| Formula | Symmetry | Theory | Remark | Result |
|---|---|---|---|---|
| KInGe2O6 | C2/c | r2SCAN+D3(BJ) | doubtful: it includes the strain energy of another functional's geometry | ΔHf -1.9 eV/atom |
| MgCdZnTe3 (magnesium cadmium zinc telluride) | R3m | SevenNet-l3i5+D3(BJ) (machine-learned potential) | - | G_Hill 12.86 GPa; isotropic Young's modulus in the Voigt–Reuss–Hill (VRH) scheme 35.01 GPa; elastic modulus C11 58.79 GPa; elastic modulus C12 35.23 GPa; elastic modulus C13 28.79 GPa; elastic modulus C33 75.34 GPa |